nickel disilicide in Fm-3m, No. 225, vacancy-mediated migration of platinum, on Si's site, paired with a vacancy of Si by RPBE on r2SCAN geometries (remark: not checked against measurements; a lower, disordered structure isn't counted; an upper bound; activation energies built on it missed their lab check) -> migration barrier in all three dimensions 1.47 eV, highest saddle-point energy for solute jumps, relative to the most stable solute–vacancy pair 0.70 eV
trimolybdenum silicide in Pm-3n, No. 223, vacancy-mediated migration of sodium, on Mo's site, paired with a vacancy of Mo by DFT (r2SCAN) (remark: not checked against measurements; activation energies built on it missed their lab check) -> migration energy along [010] 3.58 eV, upper bound on the migration barrier for three-dimensional diffusion 3.81 eV, highest saddle-point energy for solute jumps, relative to the most stable solute–vacancy pair 3.58 eV
ruthenium monosilicide in Pm-3m, No. 221, vacancy-mediated migration of tungsten, on Si's site, paired with a vacancy of Si by DFT (r2SCAN) (remark: not checked against measurements; an upper bound; activation energies built on it missed their lab check) -> migration barrier in all three dimensions 3.91 eV, highest saddle-point energy for solute jumps, relative to the most stable solute–vacancy pair 3.00 eV
molybdenum disilicide in I4/mmm, No. 139, interstitial antimony diffusion by optB86b-vdW on r2SCAN geometries (remark: not checked against measurements) -> migration energy in the (001) plane 2.75 eV, upper bound on the migration barrier for three-dimensional diffusion 3.82 eV
transport of a substitutional Si atom with an accompanying vacancy on the Ni sublattice along the Σ3 (112)[1-10] symmetric tilt grain boundary of CsCl-prototype NiAl by DFT-PBEsol (remark: not checked against measurements; the defect's lowest form includes an antisite, and might come apart; a path might leave an antisite behind; a lower path may exist) -> migration energy along [1-10] 2.21 eV, migration energy along [11-1] 2.66 eV, lowest activation energy for migration along the boundary minus that in the bulk -0.17 eV, migration barrier in the easiest direction minus the bulk's, plus the segregation energy -0.88 eV
Hf in P63/mmc, Li migration by the vacancy mechanism, on Hf's site, paired with a vacancy of Hf by RPBE on r2SCAN geometries (remark: not checked against measurements) -> migration energy in the (001) plane 0.88 eV, upper bound on the migration barrier for three-dimensional diffusion 0.95 eV, highest saddle-point energy for solute jumps, relative to the most stable solute–vacancy pair 0.62 eV, binding energy of the solute–vacancy pair (positive values mean binding) 0.02 eV
diffusion of the Cu vacancy in bulk θ-CuAl2 by RPBE (remark: the same calculation in r2SCAN missed its lab check) -> energy barrier for migration 0.66 eV
WN in Pm-3m, Ge migration by the interstitial mechanism by PBEsol on r2SCAN geometries (remark: not checked against measurements) -> migration barrier in all three dimensions 4.89 eV, formation energy of the highest transition state for Ge migration, referenced to bulk Ge 7.33 eV
Ti2CN in I4_1/amd, No. 141, interstitial rhenium diffusion, an ordered alloy by RPBE on r2SCAN geometries (remark: not checked against measurements) -> migration energy along [100] 1.06 eV, migration barrier in all three dimensions 1.40 eV, formation energy of the highest transition state for Re migration, referenced to bulk Re 10.56 eV
diffusion of the interstitial H along the coincidence interface of tetragonal MoSi2(110) with Ta-terminated WC-type TaN(0001), matched at 4:9 surface cells, rotated by 0.1°, TaN strained by 2.8% and 2.5% by DFT (r2SCAN) (remark: this method missed its lab check; an idealized interface) -> migration energy along [-111] 0.77 eV, in-plane migration barrier perpendicular to [-111] 0.77 eV, lowest activation energy for migration along the boundary minus that in the bulk 0.41 eV, migration barrier in the easiest direction minus the bulk's, plus the segregation energy -0.70 eV
Pd2Si in P-62m, Ir migration by the vacancy mechanism, on Pd's site, paired with a vacancy of Pd by optB86b-vdW on r2SCAN geometries (remark: not checked against measurements; activation energies built on it missed their lab check) -> migration energy along [001] 1.43 eV, upper bound on the migration barrier for three-dimensional diffusion 1.78 eV, highest saddle-point energy for solute jumps, relative to the most stable solute–vacancy pair 1.43 eV
IrAl in Pm-3m, No. 221, vacancy-mediated migration of tantalum, on Al's site, paired with a vacancy of Al by DFT (r2SCAN) (remark: not checked against measurements; the ideal crystal is unstable in this method; activation energies built on it missed their lab check) -> migration barrier in all three dimensions 4.04 eV, highest saddle-point energy for solute jumps, relative to the most stable solute–vacancy pair 4.04 eV
diffusion of the pair of substitutional Cu and a vacancy on Ta sites along the (11-22) twin boundary in WC-type TaN by RPBE (remark: not checked against measurements) -> migration energy along [11-2-3] 2.62 eV
hafnium diboride in P6/mmm, No. 191, vacancy-mediated migration of aluminum, on Hf's site, paired with a vacancy of Hf by RPBE on r2SCAN geometries (remark: not checked against measurements; an upper bound; a lower path may be missing; activation energies built on it missed their lab check) -> migration energy in the (001) plane 5.13 eV, upper bound on the migration barrier for three-dimensional diffusion 8.48 eV, highest saddle-point energy for solute jumps, relative to the most stable solute–vacancy pair 1.01 eV
tungsten carbide in P-6m2, No. 187, interstitial iron diffusion by PBEsol on r2SCAN geometries (remark: not checked against measurements) -> migration energy in the (001) plane 2.70 eV, upper bound on the migration barrier for three-dimensional diffusion 4.91 eV, formation energy of the highest transition state for Fe migration, referenced to bulk Fe 8.64 eV
TiN in Fm-3m, Sb migration by the vacancy mechanism, on Ti's site, paired with a vacancy of Ti by optB86b-vdW on r2SCAN geometries (remark: not checked against measurements; activation energies built on it missed their lab check) -> migration barrier in all three dimensions 3.74 eV, highest saddle-point energy for solute jumps, relative to the most stable solute–vacancy pair 2.51 eV